Ru3Sn [Pm-3n]
functional: DFT (r2SCAN)
E_f: 0.38 eV atom⁻¹

monoclinic AgCs2BSe4 [Pc]
functional: r2SCAN+rVV10
E_f: -0.71 eV atom⁻¹